PET-OMat-S (machine-learned potential) run on Zr3Ru2Si4 [C2/m] finished: lowest optical phonon at the zone centre (negative if imaginary) = 109.6 cm⁻¹
WC run on CaTiF6 [Fm-3m], (001) biaxial strain, ε = +1% (remark: doubtful) finished: mean electron mass = 4.46 m_e
rev-vdW-DF2+SOC run on Hf3VSe7Te [P3m1] finished: density of states within about 0.4 eV of the Fermi level = 0.327 states/eV per atom, largest spin moment on one atom = 1.284 μB, largest orbital moment on one atom, in size = 0.020 μB
GGA-PBEsol run on ordered NbMo0.5W0.5PtAl5 [Fmm2], under 5 GPa finished: volume = 14.7 Å³/atom
r²SCAN run on Hf3Co6B3Si2Ge [Fmm2], -1.5% biaxial strain in the (001) plane finished: lattice constant a = 5.003 Å, lattice constant b = 15.01 Å, lattice constant c = 9.161 Å, density = 10.14 g/cm³, mean distance to the nearest neighbour = 2.196 Å, shortest distance from Hf to its first shell of neighbours = 2.658 Å
HSE06+D3 run on CBrN [Pmmn], under 1.5 GPa finished: calculated smallest direct gap = 6.378 eV, hole mass (harmonic mean over directions) = 1.439 m_e
HSE run on La2AlO2 [I4/mmm] finished: volume = 23.9 Å³/atom
GGA-PBEsol run on ordered Ba0.5Sr0.5TiO3 [P4/mmm] finished: mean electron mass = 0.55 m_e